Simulation summary

Task: estimate the LC-ωPBE-D3(BJ)/SMD//B3LYP-D4 result for hydrolytic Si–O scission aided by H2SO4(aq) in the Si(CH3)3-OSiH3 cluster representing a low-k SiCOH dielectric (3 further explicit waters, etchant at 1 mol/L, its parts already together, an alternative to the lowest path found, direct path with no adduct) (remark: this method missed its lab check).
Answer: ΔG‡(25 °C, largest rise from reactants or any earlier minimum) 94.7 kJ mol⁻¹

Q: What does ωB97M-V/SMD//B3LYP-D4 give for hydrolysis of the Si–O bond in Si(OH)3-OGa(OH)2(H2O) (gallium silicate cluster model) by water in aqueous solution (3 further explicit waters, in pure water, associative path) (remark: this method missed its lab check; the metal has fewer neighbors than in many solids, so may react far more easily than its film; the metal may hold too few waters; forms with a further bridge, which can be much lower, were left out)?
A: The ΔG‡(25 °C, largest rise from reactants or any earlier minimum) is 77.5 kJ mol⁻¹ and the lg(k/s⁻¹) per bond from Eyring theory in pure H2O at 25 °C is -0.8.

Task: estimate the PBE0-D3(BJ)/SMD//B3LYP-D4 result for the aqueous cleavage of the Ge-Ge bond of GeH(GeH3)F-GeH3 (a cluster model of germanium) by F⁻ (3 further explicit waters, etchant at 1 mol/L, associative path) (remark: this method missed its lab check; ωB97M-V's barriers for Ge and SiGe are far above those from measured etch rates).
Answer: ΔG‡(25 °C, largest rise from reactants or any earlier minimum) 129.6 kJ mol⁻¹ and log10(k_Eyring/s⁻¹) per bond at 25 °C with 1 mol/L etchant -9.9

Task: estimate the LC-ωPBE-D3(BJ)/SMD//B3LYP-D4 result for Si-O scission by OH⁻(aq) in Si(OH)3-OSn(OH)3 (Sn silicate cluster) (3 further explicit waters, etchant at 1 mol/L, an alternative to the lowest path found, associative path) (remark: this method missed its lab check; the metal has fewer neighbors than in many solids, so may react far more easily than its film; the metal may hold too few waters; forms with a further bridge, which can be much lower, were left out).
Answer: ΔG‡(25 °C, largest rise from reactants or any earlier minimum) 100.2 kJ mol⁻¹

Q: What does ωB97M-V/C-PCM//B3LYP-D4 give for the aqueous cleavage of the Si-Br bond of SiH(SiH3)2-Br (a cluster model of silicon after a halogen's etch) by HF2⁻ (3 further explicit waters, etchant at 1 mol/L, associative path) (remark: this method missed its lab check)?
A: The ΔG‡(25 °C, largest rise from reactants or any earlier minimum) is 75.6 kJ mol⁻¹ and the log10(k_Eyring/s⁻¹) per bond at 25 °C with 1 mol/L etchant is -0.4.

Q: What does PBE0-D3(BJ)/SMD//B3LYP-D4 give for the aqueous cleavage of the Si-O bond of Si(OH)3-OSi(OH)3 (a cluster model of SiO2) by F⁻ (no further explicit waters, etchant at 1 mol/L, associative path) (remark: this method missed its lab check; with so few waters the separated reactants lie too high, so the etchant seems too reactive)?
A: The ΔG‡(25 °C, largest rise from reactants or any earlier minimum) is 47.8 kJ mol⁻¹ and the log10(k_Eyring/s⁻¹) per bond at 25 °C with 1 mol/L etchant is 4.4.

Q: What does ωB97M-V/SMD//B3LYP-D4 give for the aqueous cleavage of the Si-Ge bond of Si(OSiH3)3-GeH3 (a cluster model of SiGe under its native oxide) by water (3 further explicit waters, in pure water, an alternative to the lowest path found, direct path with no adduct) (remark: this method missed its lab check; ωB97M-V's barriers for Ge and SiGe are far above those from measured etch rates)?
A: The ΔG‡(25 °C, largest rise from reactants or any earlier minimum) is 95.3 kJ mol⁻¹.

Q: What does r2SCAN-D4/SMD//B3LYP-D4 give for aqueous silicon–hydrogen bond oxidation in the Si(SiH3)3–H cluster model of Si with peracetic acid as the oxidizing agent (3 further explicit waters, etchant at 1 mol/L, one-step oxidation) (remark: this method missed its lab check; B3LYP-D4 and ωB97M-V disagree, so the saddle may be misplaced)?
A: The ΔG‡(25 °C, largest rise from reactants or any earlier minimum) is 76.6 kJ mol⁻¹ and the log10(k_Eyring/s⁻¹) per bond at 25 °C with 1 mol/L etchant is -0.6.